| Formula | Symmetry | Theory | Remark | Result |
|---|---|---|---|---|
| AsP$_{2}$Sr$_{3}$ | P$\bar{6}$2m | r2SCAN meta-GGA | - | bulk modulus 46 GPa |
| LaRhPt$_{3}$B (lanthanum rhodium platinum boride) | P6/mmm | r2SCAN meta-GGA | the magnetic order is undecided | largest atomic moment 0.15 μB; magnetisation 0.02 T; size of the spin polarisation at Fermi level 27 %; lead of parallel spins over the best other order 1 meV per magnetic atom |